| formula | symmetry | method | remark | result | experimental value |
|---|---|---|---|---|---|
| InAl4P4As | R3m, #160 | HLE16 | - | mean electronic relative permittivity 7.144; long-wavelength refractive index (mean over directions) 2.673; birefringence (extraordinary less ordinary index) 0.013 | - |
| Ga2AlAs3 | P31m | GAM | doubtful | mean electronic relative permittivity 11.10; long-wavelength refractive index (mean over directions) 3.332 | - |
| La2ZnO4 | C2/m | r²SCAN+D4 | - | mean electronic relative permittivity 3.928; long-wavelength refractive index (mean over directions) 1.982 | - |
| titanium orthosilicate (TiSiO4) | F-43m, #216 | r²SCAN+D3(BJ) | - | mean electronic relative permittivity 2.458; long-wavelength refractive index (mean over directions) 1.568; birefringence (extraordinary less ordinary index) 0.000 | - |
| LiRhSe2 | P-3m1 | PBEsol | doubtful | mean electronic relative permittivity 21.75; long-wavelength refractive index (mean over directions) 4.664 | - |
| ordered ZnSe0.25Te0.75 | Cm, #8 | PBEsol | doubtful | mean electronic relative permittivity 8.642; long-wavelength refractive index (mean over directions) 2.940 | - |
| As2S5 | C2/c | AK13 | - | mean electronic relative permittivity 5.635; long-wavelength refractive index (mean over directions) 2.374 | As2S5 (amorphous): refractive index 2.2 (at 633 nm) |
| CuAgB2Se4 | I-4 | PBEsol | - | mean electronic relative permittivity 9.764; long-wavelength refractive index (mean over directions) 3.125 | - |
| Rb3RhClF5 | Cm, #8 | PBEsol | - | mean electronic relative permittivity 2.201; long-wavelength refractive index (mean over directions) 1.484 | - |
| K2NaYCl6 | R-3, #148 | PBEsol | - | mean electronic relative permittivity 2.671; long-wavelength refractive index (mean over directions) 1.634; birefringence (extraordinary less ordinary index) 0.016 | - |
| Na2HOBr | P21/m, #11 | HLE16 | - | mean electronic relative permittivity 2.120; long-wavelength refractive index (mean over directions) 1.456 | - |
| In3Al2GaP6 | Cm | r2SCAN | - | mean electronic relative permittivity 8.744; long-wavelength refractive index (mean over directions) 2.957 | - |
| Ga5Al3Se7S | P3m1, #156 | EV93 | doubtful | mean electronic relative permittivity 6.359; long-wavelength refractive index (mean over directions) 2.522 | - |
| LuScB2O6 | R-3, #148 | PBEsol | - | mean electronic relative permittivity 3.724; long-wavelength refractive index (mean over directions) 1.930; birefringence (extraordinary less ordinary index) -0.096 | - |
| Li2PtBr6 | P-31m, #162 | LDA | - | mean electronic relative permittivity 4.412; long-wavelength refractive index (mean over directions) 2.100 | - |
| Mg2GeO4 | P-3m1 | PBEsol | - | mean electronic relative permittivity 3.211; long-wavelength refractive index (mean over directions) 1.792; birefringence (extraordinary less ordinary index) 0.070 | Mg2GeO4 (spinel, Fd-3m): refractive index 1.768 (at 589 nm) |
| Ti2N2O | Cmc21, #36 | r2SCAN | - | mean electronic relative permittivity 5.519; long-wavelength refractive index (mean over directions) 2.349 | - |
| Sr2CaP2O8 | R-3m, #166 | PBEsol | - | mean electronic relative permittivity 3.217; long-wavelength refractive index (mean over directions) 1.794; birefringence (extraordinary less ordinary index) 0.016 | - |
| RbCaCO3F | P-6m2, #187 | GAM | - | mean electronic relative permittivity 2.430; long-wavelength refractive index (mean over directions) 1.559; birefringence (extraordinary less ordinary index) -0.122 | - |
| B5P2AsBi2 | P1 | PBEsol | doubtful | mean electronic relative permittivity 12.80; long-wavelength refractive index (mean over directions) 3.578 | - |
| Li3PSO3 | Cm | PBEsol | - | mean electronic relative permittivity 3.147; long-wavelength refractive index (mean over directions) 1.774 | - |
| lithium orthoniobate (Li3NbO4) | Pmn21, #31 | PBEsol | - | mean electronic relative permittivity 3.271; long-wavelength refractive index (mean over directions) 1.809 | - |
| MgGaAlSe2Te2 | C2, #5 | PBEsol | - | mean electronic relative permittivity 7.425; long-wavelength refractive index (mean over directions) 2.725 | - |
| Ag3AuHg4S4 | P-1, #2 | PBEsol | doubtful: it relaxed to a cell whose proportions differ from the given one's by over 8% | mean electronic relative permittivity 11.24; long-wavelength refractive index (mean over directions) 3.352 | - |